Computed values

α-cristobalite SiO2(101) with 4.9 NH2 per nm², etch step (*O)3Si(NH2) + HF(g) → (*O)3SiF + NH3(g) (HF replacing NH2), 1.63 nm² cell by HSE06-D3(BJ)//r²SCAN+rVV10 with a ωB97M-V cluster correction (remark: not checked against measurements; the surface is metastable, as it has a lower form) => E_ads of the reactant (negative if bound) -0.61 eV, ΔE_rxn with reactants and products at infinite separation -0.65 eV, adsorbed product complex energy with respect to the isolated reactants -1.02 eV, energy required to desorb the volatile reaction product 0.37 eV
a-Si3N4 (NH2 areal density = 4.3 nm⁻², NH areal density = 4.3 nm⁻²), etch step (*N)SiF3 + HCl(g) → *NH + SiClF3(g) (HCl breaking the last Si-N back bond; once the site has reacted with 2 HF), Si center with bond distances of 1.58, 1.58 and 1.58 Å to F and 1.67 Å to N before reaction, 1.67 Å bond cleaved, 1.16 nm² simulation cell by RPBE//r²SCAN+rVV10 (remark: not checked against measurements; a proton is already shared or passed in the adsorbed state; one patch of a glass that a learned potential made; one site of one small amorphous model; the surface is metastable, as it has a lower form) => E_ads of the reactant (negative if bound) -0.53 eV
Ge(100)-(2×1), with one Cl on each dimer atom, etch step (*Ge)2(*GeCl)GeCl + Cl2(g) → (*Ge)(*GeCl)GeCl2 + *GeCl (Cl2 breaking the Ge-Ge back bond), 1.28 nm² cell by HSE06-D3(BJ)//r²SCAN+rVV10 with a ωB97M-V cluster correction (remark: not checked against measurements) => reactant adsorption energy before reaction (negative means binding) -0.17 eV, reaction energy referenced to the separated reactants -1.49 eV
clean 2×2 adatom–rest-atom reconstructed Si(111), etch step CHF3(g) → CF2 (on 2 Si) + F (on 1 Si) + H (on 1 Si), with the surface's Si-Si parted (CHF3 breaking its C-F bond), 1.54 nm² surface cell by rev-vdW-DF2//r²SCAN+rVV10 (remark: not checked against measurements) => reactant adsorption energy before reaction (negative means binding) -0.25 eV, reaction energy referenced to the separated reactants -2.67 eV